[PBEsol] Na2HOBr (P2_1/m), (010) surface, film 5.6 angstroms in thickness: surface energy = 0.37 J/m2